DFT results

crystal & method & barrier height for holes going from the film to the substrate [eV] & barrier height for electrons going from the substrate to the film [eV] \\
\hline
hexagonal GaN(11-20) deposited on Y$_{2}$MoO$_{6}$(100) & r²SCAN+rVV10 with HSE06 band edges & 0.671 & 0.539 \\